the (50-51) twin boundary in WC-type TaN by DFT-r2SCAN (remark: not checked against measurements; a lower structure may exist) → grain boundary formation energy 2.638 J m⁻², excess volume divided by interface area, δV 0.40 Å